DFT results

[r2SCAN] cubic CuMnSb (F-43m): volume per atom = 18.8 Å³ per atom